At the HSE06 ΔSCF on r2SCAN+rVV10 geometries level, a surface Si atom (bonded to 3 Si, and to N of the adsorbate; 0.3 Å below the adsorbate-free surface's top heavy atom; one of 2 alike) beside reacted Ta(NMe2)5 (split into C6H18N3Ta (on Si) and 2 × C2H6N (on Si)) on bare Si(100), with buckled dimers (p(2×2)) (coverage 0.85 per nm²) (remark: its lab check passed, but had no case like this; other products may be lower) shows a binding energy Eb of the silicon 2p3/2 level with respect to the vacuum level of the surface without adsorbates (calibrated to one measured line) of 104.86 eV and a Si 2p3/2 relative binding energy (substrate line set to zero) of 0.56 eV.
At the HSE06 ΔSCF on r2SCAN+rVV10 geometries level, a surface Si atom (bonded to 3 O, and to O of the adsorbate; 1.6 Å below the adsorbate-free surface's top heavy atom) beside reacted Hf(OEt)4 (split into C6H15HfO3 (on O) and C2H5O (on Si)) on amorphous SiO2 bearing 4.1 OH groups per square nanometer (coverage 0.34 per nm²) (remark: its lab check passed, but had no case like this; one small patch, and a learned potential made the glass; the surface is metastable, as it has a lower form; other products may be lower) shows a binding energy Eb of the silicon 2p3/2 level with respect to the vacuum level of the surface without adsorbates (calibrated to one measured line) of 108.89 eV and a Si 2p3/2 relative binding energy (substrate line set to zero) of -0.02 eV.